Simulation summary

| Formula | Symmetry | Case | Functional | Electronic density of states at the Fermi energy, N(E_F) [states/(eV atom)] |
|---|---|---|---|---|
| rhodium aluminide | Pm3̄m | isolated 1.89 nm thick (110) slab, 9 ML thick | RPBE on rescaled r2SCAN geometries | 0.300 |